{"formula": "Rb2MgCrCl6", "sg": "I4/mmm", "xc": "r2SCAN+U+rVV10", "volume per atom [Å^3/atom]": 24.9}
{"formula": "Na₂BeSi₅O₁₂", "sg": "C222₁", "xc": "r²SCAN", "volume per atom [Å^3/atom]": 12.8}